Simulation summary

α-cristobalite SiO2(101) with 4.9 single silanols per nm², band of the bend of OH bonded to Ge (the lower in wavenumber of 2 such; one mode per cell) at the reacting site after the step Ge-O-H* + Hf(NMe2)4 → Ge-O-Hf(NMe2)3* + HNMe2 (earlier: GeCl4 binds at O-H and loses Cl as HCl, then H2O replaces the grafted group's Cl with OH, releasing HCl (three times)), 1.6 nm² cell by r2SCAN+rVV10 (remark: not checked against measurements; the product may have lower forms) => IR intensity per cell from the dynamic dipole normal to the surface 12 km/mol
otherwise H-passivated Si(001)-(2×1) surface, band of the rock of GeH3 bonded to Ge (mixed with the rock of GeH3 bonded to Si; 2 modes per cell) at the reacting site after the step Ge2H6(g) → GeH3* + GeH3* (at neighbouring atoms of two dimers in one row (bare Si and bare Ge)), in-plane cell area of 2.4 nm² by r2SCAN+rVV10 (remark: not checked against measurements; the product may have lower forms) => IR intensity per cell from the dynamic dipole normal to the surface 1.4 km/mol
β-Si3N4(0001) functionalized with NH2 at 6.0/nm² and NH at 6.0/nm², band of the antisymmetric Si-N stretch of N bonded to Hf and two Si (one mode per cell) at the reacting site after the step N-H* + HfBr4 → N-HfBr3* + HBr, in-plane cell area of 1.5 nm² by r2SCAN+rVV10 (remark: not checked against measurements; the product may have lower forms) => IR intensity per cell from the dynamic dipole normal to the surface 51 km/mol